When the 119Sn Mössbauer effect in Ti-Rh-Sn compound TiRh2Sn2 (space group Pmmn) is calculated with r2SCAN, the average Mössbauer isomer shift (IS) referenced to CaSnO3 or SnO2 is 1.62 mm/s.
We ran r2SCAN+rVV10 on the 119Sn Mössbauer effect in BaSn2O4H2 (space group P2_1/m) and found that its average Mössbauer isomer shift (IS) referenced to CaSnO3 or SnO2 is 2.26 mm/s.
We ran r2SCAN on the 119Sn Mössbauer effect in Fe-Sn compound Fe2Sn13 (space group P-1) and found that its average Mössbauer isomer shift (IS) referenced to CaSnO3 or SnO2 is 2.36 mm/s.
We ran r2SCAN on the 119Sn Mössbauer effect in Zr-Mn-Ga-Sn compound ZrMn6GaSn5 (space group P-6m2) and found that its average Mössbauer isomer shift (IS) referenced to CaSnO3 or SnO2 is 1.90 mm/s.